Computed values

## single Pb adatom on clean GaN(10-10)
transition-state theory on PBEsol with r2SCAN+rVV10's prefactor results
remark: the same calculation in r2SCAN+rVV10 missed its lab check on barriers; assumes that the spin changes freely along the path; the prefactor is assumed, and may be tenfold off
adatom hop rate per path along the easy diffusion direction at 25 °C: 3e+06 s⁻¹
adatom hop rate per path along the easy diffusion direction at 100 °C: 4.4e+07 s⁻¹
adatom hop rate per path along the easy diffusion direction at 250 °C: 9.7e+08 s⁻¹
adatom hop rate per path along the easy diffusion direction at 400 °C: 5.3e+09 s⁻¹